formula; case; functional; remark; electron barrier (interface that the polarization points away from) [eV]; electron barrier (interface that the polarization points toward) [eV]; hole barrier (interface that the polarization points away from) [eV]; hole barrier (interface that the polarization points toward) [eV]
parallel-plate capacitor of wurtzite-type AlN(0001) with both Ir(110) plates grounded; 8 cation layers thick, fcc Ir strained to match the film, abrupt interfaces, single domain; PBEsol with a finer k-mesh on r²SCAN+rVV10 geometries; the same calculation in HSE06 missed its lab check; 2.80; 2.32; 1.40; 1.88